DFT results

formula  case  method  remark  result
MoO2Cl2 adsorbed on chlorinated rutile TiO2(110), with 2.6 terminal Cl and 2.6 bridging Cl per nm²  coverage 0.87 per nm², intact  r2SCAN+rVV10  -  shortest O_ads–Ti_surf bond distance 2.25 Å; largest Δd(Mo-Cl) on adsorption -0.033 Å; largest Δd(Mo-O) on adsorption 0.024 Å
RuO4 adsorbed on bare TiN(100)  coverage 0.86 per nm², intact  vdW-DF2  partly dissociated, with a bond stretched by over 18%  shortest O_ads–Ti_surf bond distance 1.75 Å
CH3CH(CH3)OH* on TiSi2(131) (C54 phase, Si/Ti termination, cell with a < b < c)  -  rev-vdW-DF2  -  smallest bond length between O of the adsorbate and Ti of the surface 2.09 Å; intra-adsorbate C–C bond length 1.51 Å; d_C–O of the adsorbed species 1.48 Å